DFT results

With B2GP-PLYP-D3(BJ)//ωB97X-D3(BJ), we obtain for the gas-phase ion-pair formation e⁻ + thd → (CH3)3CCCHC(O)C(CH3)3⁺ + O⁻ + e⁻ (parent molecule: the neutral radical of the 2,2,6,6-tetramethyl-3,5-heptanedionato ligand) (remark: not checked against measurements) a thermochemical onset at 0 K of 10.71 eV.

Calculations on the gas-phase dissociative electron attachment e⁻ + OsMe → Os⁻ + CH3 with r²SCAN-D4//ωB97X-D3(BJ) (remark: not checked against measurements) yield a thermochemical onset at 0 K of 1.53 eV.

Calculations on the gas-phase dissociative ionization e⁻ + CuCl(NH2) → CuCl⁺ + NH2 + 2 e⁻ with r²SCAN-D4//ωB97X-D3(BJ) (remark: not checked against measurements; the double hybrid and the other functionals disagree) yield a thermochemical onset at 0 K of 12.64 eV.

Calculations on dissociative electron ionisation of an isolated MoCl2 molecule into MoCl⁺, atomic chlorine and 2 outgoing electrons with PBE0-D3(BJ)//ωB97X-D3(BJ) (remark: not checked against measurements) yield a thermochemical onset at 0 K of 12.03 eV.

With r²SCAN-D4//ωB97X-D3(BJ), we obtain for the gas-phase dissociative electron attachment e⁻ + CoMe → Co + CH3⁻ (remark: not checked against measurements; the double hybrid and the other functionals disagree) a thermochemical onset at 0 K of 2.49 eV.

Calculations on the gas-phase dissociative ionization e⁻ + GaCl2I → GaCl2 + I⁺ + 2 e⁻ with ωB97M-V//ωB97X-D3(BJ) (remark: not checked against measurements) yield a thermochemical onset at 0 K of 13.13 eV.

Calculations on the gas-phase dissociative ionization e⁻ + SiMe3(NHtBu) → SiMe3⁺ + NHtBu + 2 e⁻ with PBE0-D3(BJ)//ωB97X-D3(BJ) (remark: not checked against measurements) yield a thermochemical onset at 0 K of 10.38 eV.

Calculations on the dissociative attachment process e + CuF(OH) → F + Cu(OH)⁻ in the gas phase with B2GP-PLYP-D3(BJ)//ωB97X-D3(BJ) (remark: not checked against measurements; the double hybrid and the other functionals disagree) yield a thermochemical onset at 0 K of 2.26 eV.

With B2GP-PLYP-D3(BJ)//ωB97X-D3(BJ), we obtain for the gas-phase reaction e + BaO → O⁺ + Ba + 2e (remark: not checked against measurements) a thermochemical onset at 0 K of 19.20 eV.

With PBE0-D3(BJ)//ωB97X-D3(BJ), we obtain for the gas-phase dissociative ionization e⁻ + Me-amd → CH3NC(CH3)N + CH3⁺ + 2 e⁻ (parent molecule: the neutral radical of the N,N'-dimethylacetamidinato ligand) (remark: not checked against measurements) a thermochemical onset at 0 K of 13.13 eV.

With ωB97M-V//ωB97X-D3(BJ), we obtain for the gas-phase dissociative ionization e⁻ + Hhfac → hfac⁺ (rearranged) + H + 2 e⁻ (parent molecule: hexafluoroacetylacetone (enol), hfac: the neutral radical of the hexafluoroacetylacetonato ligand) a thermochemical onset at 0 K of 14.17 eV.

With r²SCAN-D4//ωB97X-D3(BJ), we obtain for gas-phase CO⁺ formation via e⁻ + PtCl(CO)2 → PtCl(CO) + CO⁺ + 2e⁻ (remark: not checked against measurements) a thermochemical onset at 0 K of 15.26 eV.

Calculations on the gas-phase dissociative ionization e⁻ + BCl2(OH) → BCl2 + OH⁺ + 2 e⁻ with ωB97M-V//ωB97X-D3(BJ) (remark: not checked against measurements) yield a thermochemical onset at 0 K of 19.34 eV.

With CCSD(T)//ωB97X-D3(BJ), we obtain for the gas-phase dissociative ionization e⁻ + ZnMe(CF3) → Zn(CF3)⁺ + CH3 + 2 e⁻ (remark: not checked against measurements) a thermochemical onset at 0 K of 11.48 eV.

Calculations on the gas-phase dissociative electron attachment e⁻ + GaPhCl2 → GaCl2 + Ph⁻ with PBE0-D3(BJ)//ωB97X-D3(BJ) (remark: not checked against measurements) yield a thermochemical onset at 0 K of 2.63 eV.

Calculations on the gas-phase dissociative ionization e⁻ + SiH3(hfac) → SiH3⁺ + hfac + 2 e⁻ (hfac: hexafluoroacetylacetonato) with PBE0-D3(BJ)//ωB97X-D3(BJ) (remark: not checked against measurements) yield a thermochemical onset at 0 K of 12.17 eV.